DFT results

Task: estimate the PBE+D3(BJ) result for trigonal SSeTi in P3m1.
Answer: bulk modulus B0 42 GPa

Q: What does PET-OMAD-S+D3(BJ) (machine-learned potential) give for monoclinic magnesium dicarbide in C2/c (remark: without LO-TO splitting)?
A: The ω_max(Γ) is 1892 cm⁻¹.

Q: What does DFT-r2SCAN give for 4H-carborundum in P6_3mc (+1.5% biaxial strain in the (0001) plane, other dimensions held)?
A: The total energy per atom referenced to zero strain is 8.756 meV atom⁻¹ and the average in-plane normal stress (+ tensile, − compressive) is 8.826 GPa.

Task: estimate the DFT-r2SCAN result for GaAl3N4 in Pm (-1% biaxial strain in the (010) plane).
Answer: volume 10.5 Å3/atom